According to DFT (r2SCAN), Zn at the Σ9 (221)[1-10] symmetric tilt grain boundary in bcc Mo (most stable interstitial site, one solute atom per 0.89 nm²) (remark: this method missed its lab check) has an impurity segregation energy with respect to the substitutional position in bulk Mo (negative = attractive) of -0.55 eV.